Calculated properties

Calculations on Nb3Ta3AsP5 (Cm, No. 8) with r2SCAN meta-GGA yield an a-axis length of 11.96 Å, a b of 3.351 Å and a unit-cell edge length c of 10.05 Å.

Calculations on Fe3Si (Fm-3m, No. 225) with DFT (PBEsol) yield an a-axis length of 5.528 Å, a density of 7.690 g/cc, a mean nearest-neighbour distance of 2.394 Å and a mean bond length at the Fe site for 8-fold coordination of 2.394 Å. As measured, Fe3Si (Fm-3m) has a = 5.64 Å and a density of 7.23 g/cm³ (cubic).